Computed values

According to DFT-r2SCAN, a vacant O site paired with substitutional La on the Al site in corundum (Al2O3) (charge state +2) (remark: such values missed their lab check) has an initial-state O 1s core-level binding energy shift relative to the pristine crystal for an atom 1.7 Å from the defect center of 0.73 eV, an initial-state O 1s core-level binding energy shift relative to the pristine crystal for an atom 1.9 Å from the defect center of 1.08 eV, an initial-state O 1s core-level binding energy shift relative to the pristine crystal for an atom 2.2 Å from the defect center of 0.27 eV, an initial-state O 1s core-level binding energy shift relative to the pristine crystal for an atom 2.5 Å from the defect center of -0.02 eV, an initial-state O 1s core-level binding energy shift relative to the pristine crystal for an atom 2.6 Å from the defect center of 0.49 eV and an initial-state O 1s core-level binding energy shift relative to the pristine crystal for an atom 2.8 Å from the defect center of 0.81 eV.

At the PBEsol on HSE06 geometries level, substitutional Zr on the Si site paired with substitutional N on the O site in alpha-quartz SiO2 in P3221, trigonal (charge +2, spin 1/2, about C1 symmetry, nucleus: O with 1 N at 1.32 Å, 1 Si at 1.74 Å and 1 Zr at 2.89 Å, 1.32 Å from the atom with the most spin) shows an a_iso(¹⁷O) of -15.1 MHz, a ¹⁷O anisotropic hfi parameter (A∥ − a)/2 of -50.6 MHz, an oxygen-17 quadrupole coupling constant (QCC) of -12.0 MHz and a local spin population from Voronoi analysis of 0.292 electrons.

At the binary-encounter-Bethe (BEB) theory on G0W0 levels//ωB97X-D3(BJ) level, gaseous Nb(iPr)Cl4 (name: tetrachloro(isopropyl)niobium) (remark: not checked against measurements) shows an ionization rate constant K_iz for Maxwellian electrons at T_e = 2 eV of 5.3e-16 m³/s, an ionization rate constant K_iz for Maxwellian electrons at T_e = 3 eV of 5e-15 m³/s, an ionization rate constant K_iz for Maxwellian electrons at T_e = 5 eV of 3.6e-14 m³/s and an ionization rate constant K_iz for Maxwellian electrons at T_e = 10 eV of 1.9e-13 m³/s.

According to r2SCAN-D4//ωB97X-D3(BJ), the gas-phase dissociative ionization e⁻ + FeCpEt(CO)2 → FeEt(CO)2⁺ + Cp + 2 e⁻ (remark: not checked against measurements) has a thermochemical onset at 0 K of 10.77 eV.